DFT results

NiCu$_{3}$ (space group Cmmm) by r2SCAN -> mean linear thermal expansion at 300 K 13.4 ppm/K, mean linear thermal expansion from 300 to 1000 K 14.2 ppm/K, fully quasi harmonic thermal expansion at 300 K 14.4 ppm/K, electrons part of thermal expansion 0.1 ppm/K, mean Gruneisen parameter at 300 K 2.00, thermal pressure at 300 K 7.0 MPa/K
CuAlCOCl$_{4}$ (space group P-1), p-type carriers by r²SCAN+SOC (remark: The holes are so heavy that they may hop rather than move in bands, which the calculation assumes) -> Seebeck coefficient at 900 K (doping 1e+18 per cm³) 833 μV/K, Seebeck coefficient at 900 K (doping 1e+19 per cm³) 635 μV/K, Seebeck coefficient at 900 K (doping 1e+20 per cm³) 436 μV/K, Seebeck coefficient at 900 K (doping 1e+21 per cm³) 236 μV/K